First-principles data

We ran r2SCAN meta-GGA on Zr$_3$Ag$_2$Zn$_4$ (P-3m1) and found that its colour CIELAB (L*) is 77, its colour CIELAB (a*) is 2, its colour CIELAB (b*) is 1 and its colour CIELAB (C*) is 2. When LaYAu (P4/nmm) is calculated with r2SCAN meta-GGA, the colour CIELAB (L*) is 80, the colour CIELAB (a*) is -2, the colour CIELAB (b*) is 7 and the colour CIELAB (C*) is 7.